Computed values

Crystal & Symmetry & System & Functional & Remark & Result \\
\hline
Si(100)-(2×1) with one OH and one H coadsorbed on each dimer in a non-alternating arrangement along the row & - & N atom (in C6H19AlN3; bonded to 2 C and Al) of reacted Al(NMe2)3 (turned into C6H19AlN3 (with H from the slab, on O)), 0.85 nm⁻² coverage & PBEsol ΔSCF on r²SCAN+rVV10 geometries & not checked against measurements; the surface is metastable, as it has a lower form; other products may be lower & ΔEB(N 1s) relative to N bonded to 2 C and Al in Al(NMe2)3(g) -0.93 eV \\
hydroxyl-terminated monoclinic HfO2 (-111) (terminal OH: 2.3 nm⁻², bridging OH: 2.3 nm⁻², H2O: 2.3 nm⁻²) & - & N atom (in C8H25N4Sn; bonded to 2 C and Sn; one of 2 alike) of reacted Sn(NMe2)4 (turned into C8H25N4Sn (with H from the slab, on Hf and O)), 0.76 nm⁻² coverage & r²SCAN ΔSCF on r²SCAN+rVV10 geometries & not checked against measurements; other products may be lower & N 1s core-level shift relative to N bonded to 2 C and Sn in gas-phase Sn(NMe2)4 -0.88 eV; N 1s core-level shift in the initial-state approximation, referenced to N bonded to 2 C and Sn in gaseous tetrakis(dimethylamino)tin -0.08 eV; ΔEFS(N 1s) relative to N bonded to 2 C and Sn in gaseous Sn(NMe2)4 -0.80 eV \\
slab of Al0.25Ga0.75N with Si3N4-covered polar faces & - & N atom (bonded to 4 Si at 1.82 to 1.99 Å; 4.8 Å from the defect's centre; 3.6 Å into the amorphous Si3N4 from the interface at the metal face (0001) of Al0.25Ga0.75N) at an N vacancy (charge +3; 1.2 Å into the amorphous Si3N4 from the interface at the metal face (0001) of Al0.25Ga0.75N) in a stack & HSE06 ΔSCF & atoms' shifts narrowly missed their lab check; one small model of the interface & ΔEB(N 1s) relative to the same atom in the defect-free system 2.28 eV \\
Si3N4/Si(001) stack & - & N atom (bonded to 2 Si at 1.63 to 1.65 Å with an angle of 133°; 2.9 Å from the defect's centre; 0.3 Å into the amorphous Si3N4 from the interface) at interstitial H (charge +1; 2.2 Å into the Si from the interface) in a stack & PBEsol ΔSCF on HSE06 geometries & atoms' shifts narrowly missed their lab check; one small model of the interface & nitrogen 1s binding energy minus its average over the interior of the amorphous Si3N4 lacking the defect -1.40 eV; N 1s ΔBE (initial-state part, ref. mean BE inside a-Si3N4 without the defect) -0.64 eV; core-hole screening part of the nitrogen 1s XPS peak shift from the mean position inside the defect-free amorphous Si3N4 layer -0.76 eV \\
SiO2 on the polar faces of Al0.25Ga0.75N & - & N atom (bonded to 1 Al at 1.79 Å and 2 Ga at 1.84 to 1.85 Å; 0.0 Å from the defect's centre; 1.0 Å into the Al0.25Ga0.75N from the interface at the N face (000-1) of Al0.25Ga0.75N) at an N dangling bond (backed by two Ga and one Al) (charge -1; 1.0 Å into the Al0.25Ga0.75N from the interface at the N face (000-1) of Al0.25Ga0.75N) in a stack & r²SCAN ΔSCF on HSE06 geometries & atoms' shifts narrowly missed their lab check; one small model of the interface & ΔEB(N 1s) relative to the same atom in the defect-free system -2.84 eV \\
Si3N4 on the polar faces of GaN & - & N atom (bonded to 1 Si at 1.94 Å and 3 Ga at 1.98 to 2.12 Å; 1.9 Å from the defect's centre; 0.6 Å into the GaN from the interface at the N face (000-1) of GaN) at a Si dangling bond (backed by three N) (charge +1; 0.6 Å into the amorphous Si3N4 from the interface at the N face (000-1) of GaN) in a stack & r²SCAN ΔSCF on HSE06 geometries & atoms' shifts narrowly missed their lab check; one small model of the interface & ΔEB(N 1s) relative to the same atom in the defect-free system 1.76 eV \\
SiO2(101) (α-cristobalite, single SiOH: 4.9 nm⁻²) & - & N atom (in C7H13HfN2; bonded to 2 C and Hf; accepting an H bond from O) of the adsorbed product of the step O-Hf(C5H5)(NMe2)2* + NH3 → O-Hf(C5H5)(NH2)(NMe2)* + HNMe2 (earlier: HfCp(NMe2)3 binds at O-H and loses NMe2 as HNMe2), 0.61 nm⁻² coverage & PBEsol ΔSCF on r²SCAN+rVV10 geometries & not checked against measurements; the product may have lower forms & nitrogen 1s core-electron binding-energy shift relative to N bonded to 2 C and Hf in gaseous HfCp(NMe2)3, averaged over 3 such atoms 0.65 eV \\
BN & F-43m & S on N's site next to a vacancy of B, charge -2, atom: N with 3 B at 1.47 Å, 1.7 Å from the defect & r²SCAN ΔSCF & such values missed their lab check & N 1s core-level shift relative to the perfect crystal -3.54 eV; initial-state N 1s binding-energy shift with respect to the pristine crystal -3.63 eV; ΔEB(N 1s) due to final-state effects (vs. the pristine host) 0.09 eV \\
uncovered (0001) face of ruthenium & - & N atom (bonded to 2 C and Hf, and to Ru of the surface; one of 3 alike) of intact adsorbed HfCp(NMe2)3, 0.99 nm⁻² coverage & r²SCAN ΔSCF on r²SCAN+rVV10 geometries & not checked against measurements & core-level N 1s binding-energy shift (relative to N bonded to 2 C and Hf in gaseous HfCp(NMe2)3, a mean over 3 such atoms, after adding the adsorbate-free surface's work function) 1.13 eV; initial-state part of the N 1s shift (relative to N bonded to 2 C and Hf in gaseous HfCp(NMe2)3, a mean over 3 such atoms, after adding the adsorbate-free surface's work function) 3.40 eV; final-state (screening) part of the N 1s shift (relative to N bonded to 2 C and Hf in gaseous HfCp(NMe2)3, a mean over 3 such atoms, after adding the adsorbate-free surface's work function) -2.27 eV \\
(0001)-oriented β-Si3N4 with surface concentrations of 6.0 × 10¹⁴ NH2/cm² and 6.0 × 10¹⁴ NH/cm² & - & N atom (in a molecule with no bond to the surface; bonded to 2 C and Zr; accepting an H bond from N; one of 4 alike) of intact adsorbed Zr(NEtMe)4, 0.67 nm⁻² coverage & HSE06 ΔSCF on r²SCAN+rVV10 geometries & not checked against measurements & ΔEB(N 1s) relative to N bound to 2 C and Zr in TEMAZr vapor -0.63 eV \\
hydroxylated α-Al2O3(0001) surface with 5.1 terminal and 5.1 bridging OH groups per nm² & - & N atom (in C9H17N2Zr; bonded to 2 C and Zr; one of 2 alike) of the adsorbed product of the step O-H* + ZrCp(NMe2)3 → O-Zr(C5H5)(NMe2)2* + HNMe2, 0.73 nm⁻² coverage & HSE06 ΔSCF on r²SCAN+rVV10 geometries & not checked against measurements; the product may have lower forms & N 1s chemical shift relative to N bonded to 2 C and Zr in gaseous cyclopentadienyltris(dimethylamido)zirconium, averaged over 3 such atoms 1.12 eV \\
dimerized (100) face of Si0.5Ge0.5, each dimer carrying OH on its silicon atom and H on its germanium atom, with the OH groups zigzagging from side to side along the row & - & N atom (bonded to 2 C and Hf; one of 3 alike) of intact adsorbed Hf(NMe2)4, 0.82 nm⁻² coverage & HSE06 ΔSCF on r²SCAN+rVV10 geometries & not checked against measurements; one random arrangement of the alloy; at best metastable, as a reacted form is lower & core-level shift (CLS) of N 1s referenced to the N atom with 2 C and one Hf as nearest neighbors in an isolated Hf(NMe2)4 molecule -0.61 eV \\
wurtzite GaN & - & Be–Be complex (Be_i–Be_Ga), charge +1, atom: N with 2 Be at 1.77 to 1.85 Å and 3 Ga at 2.01 to 2.05 Å, 1.8 Å from the defect & HSE06 ΔSCF on r²SCAN geometries & such values missed their lab check & N 1s core-level shift relative to the perfect crystal 0.77 eV \\
clean TiN(100) slab & - & N atom (bonded to 2 C and Zr, and to Ti of the surface; N-C 1.46 Å, N-Zr 2.20 Å, N-surface Ti 2.27 Å) of intact adsorbed ZrCp(NMe2)3, 0.86 nm⁻² coverage & PBEsol ΔSCF on r²SCAN+rVV10 geometries & not checked against measurements & core-level N 1s binding-energy shift (relative to N bonded to 2 C and Zr in gaseous ZrCp(NMe2)3, a mean over 3 such atoms, after adding the adsorbate-free surface's work function) -0.73 eV \\
bare (001) surface of C54-TiSi2 & - & N atom (bonded to C and Ta) of intact adsorbed Ta(NtBu)(NEt2)3, 0.64 nm⁻² coverage & RPBE ΔSCF on r²SCAN+rVV10 geometries & not checked against measurements; the thin slab distorts; the surface is metastable, as it has a lower form; partly dissociated, with a bond stretched by over 18%; at best metastable, as a reacted form is lower; a bond of the surface opens & core-level N 1s binding-energy shift (relative to N bonded to C and Ta in gaseous Ta(NtBu)(NEt2)3, after adding the adsorbate-free surface's work function) -0.93 eV \\
uncovered (110) face of molybdenum & - & N atom (in C8H24N4Ta; bonded to 2 C and Ta; one of 2 alike) of reacted Ta(NMe2)5 (split into C8H24N4Ta (on Mo) and C2H6N (on Mo)), 0.89 nm⁻² coverage & r²SCAN ΔSCF on r²SCAN+rVV10 geometries & not checked against measurements; other products may be lower; the hole is probably overscreened in this small cell; a charge-transfer final state, so the main line may lie higher & core-level N 1s binding-energy shift (relative to N bonded to 2 C and Ta in gaseous Ta(NMe2)5, a mean over 5 such atoms, after adding the adsorbate-free surface's work function) -0.21 eV; final-state (screening) part of the N 1s shift (relative to N bonded to 2 C and Ta in gaseous Ta(NMe2)5, a mean over 5 such atoms, after adding the adsorbate-free surface's work function) -1.72 eV \\
bare Cu(111) & - & N atom (bonded to C and Mo, and to Cu of the surface) of intact adsorbed Mo(NtBu)2(NMe2)2, coverage 0.67 per nm² & PBEsol ΔSCF on r²SCAN+rVV10 geometries & not checked against measurements & core-level N 1s binding-energy shift (relative to N bonded to C and Mo in gaseous Mo(NtBu)2(NMe2)2, after adding the adsorbate-free surface's work function) 0.40 eV \\
clean AlN(10-10) slab & - & N atom (in C2H6N; bonded to 2 C, and to Al of the surface) of reacted HfCp(NMe2)3 (split into C9H17HfN2 (on Al and N) and C2H6N (on Al)), 0.59 nm⁻² coverage & r²SCAN ΔSCF on r²SCAN+rVV10 geometries & not checked against measurements; other products may be lower & nitrogen 1s core-electron binding-energy shift relative to N bonded to 2 C and Hf in gaseous HfCp(NMe2)3, averaged over 3 such atoms -0.61 eV; initial-state contribution to the N 1s core-level binding-energy shift relative to N bonded to 2 C and Hf in gaseous HfCp(NMe2)3, averaged over 3 such atoms 0.11 eV; final-state effect in the N 1s core-level binding energy shift with respect to N coordinated to 2 C and Hf in gas-phase (C5H5)Hf(NMe2)3, averaged over 3 such atoms -0.72 eV \\
SiO2 on Si3N4 (model 2) & - & N atom (bonded to 3 Si at 1.73 to 1.77 Å; 3.2 Å from the defect's centre; 5.2 Å into the amorphous Si3N4 from the other interface) at a Si dangling bond (backed by three N) (charge -1; 5.4 Å into the amorphous Si3N4 from the interface) in a stack & PBEsol ΔSCF on HSE06 geometries & atoms' shifts narrowly missed their lab check; one small model of the interface; the defect has rebonded away from its first site & nitrogen 1s binding energy minus its average over the interior of the amorphous Si3N4 lacking the defect 0.17 eV; N 1s ΔBE (initial-state part, ref. mean BE inside a-Si3N4 without the defect) 0.24 eV; core-hole screening part of the nitrogen 1s XPS peak shift from the mean position inside the defect-free amorphous Si3N4 layer -0.07 eV \\
HfO4Zr & Pc, no. 7 & N–Ga complex (N_O–Ga_Hf), polar orthorhombic phase, Hf and Zr in alternate (001) planes, charge +2, on the O site with 2 Hf at 2.12 to 2.24 Å and 2 Zr at 2.15 to 2.26 Å, atom: N with 2 O at 1.44 to 1.47 Å, 1 Ga at 1.96 Å and 2 Zr at 2.44 to 2.84 Å, part of the defect & HSE06 ΔSCF on r²SCAN geometries & such values missed their lab check & N 1s XPS chemical shift vs. N on the O site (q = -1) 6.47 eV \\
diamond(111)-H, every outermost C atom singly capped by H & - & N atom (in C6H18HfN3; bonded to 2 C and Hf; one of 3 alike) of the adsorbed product of the step C-H* + Hf(NMe2)4 → C-Hf(NMe2)3* + HNMe2, 1.14 nm⁻² coverage & r²SCAN ΔSCF on r²SCAN+rVV10 geometries & not checked against measurements; the product may have lower forms & core-level shift (CLS) of N 1s referenced to the N atom with 2 C and one Hf as nearest neighbors in an isolated Hf(NMe2)4 molecule -0.45 eV; initial-state component of the N 1s XPS chemical shift with respect to N bonded to 2 C and Hf in gaseous tetrakis(dimethylamido)hafnium 0.69 eV; N 1s binding-energy shift due to final-state effects, relative to nitrogen bonded to 2 C and Hf in gaseous tetrakis(dimethylamido)hafnium -1.14 eV \\
amorphous InGaZnO4 with 6.9 OH per nm² & - & N atom (in C4H12N2Zr; bonded to 2 C and Zr, and to Ga of the surface) of the adsorbed product of the step O-H* + O-Zr(NMe2)3* → (O)2Zr(NMe2)2* + HNMe2 (earlier: Zr(NMe2)4 binds at O-H and loses NMe2 as HNMe2), coverage 0.86 per nm² & r²SCAN ΔSCF on r²SCAN+rVV10 geometries & not checked against measurements; one small patch, and a learned potential made the glass; the surface is metastable, as it has a lower form; the product may have lower forms & nitrogen 1s binding energy minus that of nitrogen bonded to 2 carbon atoms and one zirconium atom in gaseous Zr(NMe2)4 0.31 eV; N 1s initial-state CLS (vs. N bonded to 2 C and Zr in gas-phase TDMAZr) 1.19 eV; final-state contribution to the N 1s core-level shift vs. N bonded to 2 C and Zr in gas-phase Zr(NMe2)4 -0.88 eV \\
GaN(1-100) with an overlayer of SiO2 & - & N atom (bonded to 4 Ga at 1.95 to 1.97 Å; 3.2 Å from the defect's centre; 3.4 Å into the GaN from the interface) at an N vacancy (charge +1; 4.4 Å into the GaN from the interface) in a stack & HSE06 ΔSCF & atoms' shifts narrowly missed their lab check; one small model of the interface & N 1s core-level shift relative to the mean binding energy inside defect-free GaN 0.55 eV \\
hydroxylated β-Ga2O3(010) surface with 5.8 terminal and 5.8 bridging OH groups per nm² & - & N atom (in C6H18N3Ti; bonded to 2 C and Ti, and to Ga of the surface) of the adsorbed product of the step O-H* + Ti(NMe2)4 → O-Ti(NMe2)3* + HNMe2, 0.73 nm⁻² coverage & HSE06 ΔSCF on r²SCAN+rVV10 geometries & not checked against measurements; the product may have lower forms & N 1s XPS chemical shift vs. N bonded to 2 C and Ti in gas-phase Ti[N(CH3)2]4 0.02 eV \\
hydroxylated monoclinic ZrO2(-111) surface (4.5 bridging OH/nm²) & - & N atom (bonded to 2 C and Hf; one of 2 alike) of intact adsorbed Hf(NEtMe)4, 0.75 nm⁻² coverage & PBEsol ΔSCF on r²SCAN+rVV10 geometries & not checked against measurements; at best metastable, as a reacted form is lower; a bond of the surface opens & N 1s CLS (reference: N bound to 2 C and 1 Hf in gas-phase TEMAHf) -0.90 eV \\
uncovered (111) face of rhodium & - & N atom (bonded to H and 2 C, and to Rh of the surface) of intact adsorbed HNEtMe, 1.01 nm⁻² coverage & RPBE ΔSCF on r²SCAN+rVV10 geometries & not checked against measurements & core-level N 1s binding-energy shift (relative to N bonded to H and 2 C in gaseous HNEtMe, after adding the adsorbate-free surface's work function) 0.10 eV \\
uncovered (111) face of iridium & - & N atom (in C2H6N; bonded to 2 C, and to Ir of the surface) of reacted ZrCp(NMe2)3 (split into C9H17N2Zr (on Ir) and C2H6N (on Ir)), 0.98 nm⁻² coverage & r²SCAN ΔSCF on r²SCAN+rVV10 geometries & not checked against measurements; other products may be lower & core-level N 1s binding-energy shift (relative to N bonded to 2 C and Zr in gaseous ZrCp(NMe2)3, a mean over 3 such atoms, after adding the adsorbate-free surface's work function) 0.29 eV; initial-state part of the N 1s shift (relative to N bonded to 2 C and Zr in gaseous ZrCp(NMe2)3, a mean over 3 such atoms, after adding the adsorbate-free surface's work function) 3.23 eV; final-state (screening) part of the N 1s shift (relative to N bonded to 2 C and Zr in gaseous ZrCp(NMe2)3, a mean over 3 such atoms, after adding the adsorbate-free surface's work function) -2.94 eV \\
pseudomorphic Al0.25Ga0.75N layer on a GaN(0001) substrate & - & N atom (bonded to 4 Ga at 1.94 to 1.96 Å; 3.2 Å from the defect's centre; 6.1 Å into the GaN from the interface at the N face (000-1) of GaN) at an N vacancy (charge 0; spin moment 1 μB; 6.2 Å into the GaN from the interface at the N face (000-1) of GaN) in a stack & PBEsol ΔSCF on HSE06 geometries & atoms' shifts narrowly missed their lab check; one small model of the interface; the alloy is an ordered stand-in; the mean of any spin-split line & ΔEB(N 1s) relative to the same atom in the defect-free system -0.13 eV \\
bixbyite In2O3 & Ia-3 & N on O's site next to Ti on In's site, charge 0, on the In site with 6 O at 2.13 to 2.23 Å, atom: N with 1 Ti at 1.86 Å and 3 In at 2.22 to 2.25 Å, part of the defect & r²SCAN ΔSCF & such values missed their lab check & N 1s XPS chemical shift vs. N on the O site (q = -1) 0.64 eV; initial-state term of ΔEB(N 1s) (reference: N on the O site, defect charge -1) 0.60 eV; N 1s XPS shift due to final-state effects (referenced to nitrogen substituting for oxygen in the -1 charge state) 0.04 eV \\
uncovered (0001) face of cobalt & - & N atom (bonded to N and O, and to Co of the surface) of intact adsorbed N2O, 1.19 nm⁻² coverage & PBEsol ΔSCF on r²SCAN+rVV10 geometries & not checked against measurements; at best metastable, as a reacted form is lower & core-level N 1s binding-energy shift (relative to N bonded to N and O in gaseous N2O, after adding the adsorbate-free surface's work function) -7.88 eV \\
4H-CSi & - & O–N complex (O_C–N_C), 4H polytype, charge -1, on the C site with 4 Si at 1.89 Å and the C site with 4 Si at 1.88 to 1.90 Å, atom: N with 3 Si at 1.74 to 1.79 Å, part of the defect & r²SCAN ΔSCF & such values missed their lab check & N 1s XPS chemical shift vs. N on the C site (q = +1) -2.47 eV; initial-state term of ΔEB(N 1s) (reference: N on the C site, defect charge +1) -2.73 eV; N 1s XPS shift due to final-state effects (referenced to nitrogen substituting for carbon in the +1 charge state) 0.26 eV \\
bare Ta(110) & - & N atom (in C2H6N; bonded to 2 C, and to 2 Ta of the surface) of the adsorbed product of the step Ti(NMe2)4 → Ti(NMe2)3* + NMe2*, coverage 0.81 per nm² & PBEsol ΔSCF on r²SCAN+rVV10 geometries & not checked against measurements; the product may have lower forms & N 1s BE shift vs. N bonded to 2 C and Ti in Ti(NMe2)4(g) (adsorbate-free surface WF added) 0.62 eV \\